Calculated properties

We ran r²SCAN+rVV10 on rescaled rev-vdW-DF2 geometries on subsurface interstitial F under the Si/Ti-terminated TiSi(210) surface (axes b < c < a, the most weakly bound atom of an adsorbed layer of 5.1 F atoms/nm² (5 per cell), with the others left on the surface, most stable site 2.15 to 4.3 Å deep) (remark: the same calculation in rev-vdW-DF2 missed its lab check on pure metals) and found that its energy referenced to fluorine adsorbed on the surface is 2.46 eV.
We ran RPBE on rescaled rev-vdW-DF2 geometries on γ-TiAl(110), Al termination, with F in a subsurface interstitial site (indices of the four-atom cell, the most weakly bound atom of an adsorbed layer of 4.4 F atoms/nm² (3 per cell), with the others left on the surface, most stable site 2.15 to 5 Å deep) (remark: the same calculation in rev-vdW-DF2 missed its lab check on pure metals) and found that its energy referenced to fluorine adsorbed on the surface is 2.78 eV.
When Ni-terminated δ-Ni2Si(100) with subsurface interstitial F (axes b < a < c, 1.9 F atoms/nm², most stable site up to 2.15 Å deep) is calculated with rev-vdW-DF2 (remark: this method missed its lab check on pure metals), the energy referenced to fluorine adsorbed on the surface is 3.30 eV.
When a subsurface F interstitial in Ti5Si3(0001) (Si/Ti termination) (2.1 F atoms/nm², most stable site up to 2.15 Å deep) is calculated with rev-vdW-DF2 (remark: this method missed its lab check on pure metals; not fully relaxed; reference state: not fully relaxed), the energy referenced to fluorine adsorbed on the surface is 1.41 eV.